Calculated properties

We ran HSE06 on a defect pair of silicon-site vanadium and carbon-site phosphorus in 4H-SiC (P6_3mc) (4H polytype, charge 0, spin 1, on the quasi-cubic site of C and the quasi-cubic site of Si, about C3v symmetry, nucleus: V with 4 C at 1.99 to 2.47 Å and 1 P at 2.28 Å, part of the defect and with the most spin) (remark: not checked against measurements) and found that its quadrupole coupling eQVzz/h of ⁵¹V is 1.37 MHz and its field-gradient asymmetry η is 0.00.